Si: the Si(001) surface with 2 B, 1 Si and 3 H added, structure 2835ab was studied in PBEsol, where its total energy change from the initial state equals -0.63 eV.